tetragonal niobium trialuminide (I4/mmm, tetragonal), one B atom captured by the Al monovacancy, the lowest of the inequivalent Al sites, B next to 4 Nb and 8 Al by PBEsol on rescaled r²SCAN geometries (remark: not checked against measurements) => E_b of interstitial B to the vacancy (no ZPE, E_b > 0 for attraction) 2.06 eV, B–vacancy binding energy (relative to interstitial B, positive for attraction, with r2SCAN ZPE correction) 2.14 eV
tetragonal Al3Ru2 (I4/mmm, tetragonal), one B atom captured by the Ru monovacancy, B next to 4 Ru and 1 Al, one Al atom moved from its own site to a site of Ru by RPBE on rescaled r²SCAN geometries (remark: not checked against measurements) => E_b of interstitial B to the vacancy (no ZPE, E_b > 0 for attraction) 1.08 eV, B–vacancy binding energy (relative to interstitial B, positive for attraction, with r2SCAN ZPE correction) 1.11 eV
NbC (Fm-3m), B trapped at a vacancy of C, B next to 6 Nb by RPBE on rescaled r²SCAN geometries (remark: not checked against measurements) => E_b of interstitial B to the vacancy (no ZPE, E_b > 0 for attraction) 2.99 eV, B–vacancy binding energy (relative to interstitial B, positive for attraction, with r2SCAN ZPE correction) 3.00 eV
hexagonal molybdenum phosphide (P-6m2, hexagonal), one B atom captured by the Mo monovacancy, B next to 3 P and 3 Mo by RPBE on rescaled r²SCAN geometries (remark: not checked against measurements) => E_b of interstitial B to the vacancy (no ZPE, E_b > 0 for attraction) 0.76 eV, B–vacancy binding energy (relative to interstitial B, positive for attraction, with r2SCAN ZPE correction) 0.76 eV